Task: estimate the LDA result for ZnCd₂O₃ (C2/m).
Answer: V/N 12.9 Å^3/atom

Q: What does PBEsol give for Cd₂Mg₂SeTe₃ (Fmm2)?
A: The V/N is 32.0 Å^3/atom.

Task: estimate the PW91 result for TiHfCN (P4/mmm).
Answer: V/N 11.1 Å^3/atom

Q: What does PET-MAD-S 1.6 (machine-learned potential) give for Mo₄WZrN₆ (P3m1) (under uniaxial strain of -2.4% in the [11̄00] direction)?
A: The V/N is 10.2 Å^3/atom.

Task: estimate the PBE result for AuAgPd2In2 (P-6m2).
Answer: V/N 18.3 Å^3/atom

Task: estimate the optB88-vdW result for Ca2H2ClBr (P4mm).
Answer: V/N 17.9 Å^3/atom

Q: What does PBE give for MoHfN₂ (P3̄m1) (ε_biax = -1% in the (112̄0) plane)?
A: The V/N is 10.9 Å^3/atom.

Q: What does PBE+D3(BJ) give for Bi2SeTe2 (C2/m)?
A: The V/N is 30.7 Å^3/atom.